Crystal	Symmetry	Functional	Distance to the next valence band of its spin [eV]
thallium cobalt fluoride Tl$_{3}$Co$_{2}$F$_{7}$	C2	r2SCAN+U+rVV10	0.00
terbium nickel neptunium oxide TbNiNpO$_{6}$	P$\bar{3}$1c	r2SCAN+U	0.07